{"formula": "α-cristobalite SiO2(101) with 4.9 single silanols per nm²", "case": "etch step (*O)3Si(CH3) + HF(g) + H2O(g) → (*O)3SiF + CH4(g) + H2O(g) (HF replacing CH3, with H2O as the proton's relay), 1.63 nm² cell", "xc": "r2SCAN+rVV10", "remark": "other bonds change too", "newly formed Si–F bond distance in the product state [Å]": 1.57}